First-principles data

Within MACE-MPA-0 (machine-learned potential), a (100)-oriented surface of iron cobalt germanide Fe$_2$Co$_5$Ge (space group Pbam) (12.2-Å-thick slab) is found to have a γ$_{surf}$ of 2.22 J m-2.

Within OFR2, the neutral Cu interstitial in barium osmium bismuth oxide BaOsBiO$_6$ (space group P312) (simulation box of 27 atoms) is found to have a DOS within ~0.4 eV of E$_F$ of 0.293 states/eV per atom, a spin polarization near E$_F$ of 46.02 %, a total magnetization of the cell of 4 μ_B and a maximum atom-resolved spin moment of 0.931 μ_B.

Within DFT-PBEsol, Bi substituting for Ta in TaCo2Al (space group Fm-3m) (1 in 8) is found to have a DOS within ~0.4 eV of E$_F$ of 0.675 states/eV per atom, a spin polarization near E$_F$ of -12.70 %, a total magnetization of the cell of 13.31 μ_B and a maximum atom-resolved spin moment of 0.944 μ_B.

Within vdW-DF2, a (100)-oriented surface of Ru-Ir-Co compound Ru$_2$Ir$_3$Co$_2$ (space group C2/m) (13.0-Å-thick slab) is found to have a calculated energy band gap of 0.00 eV.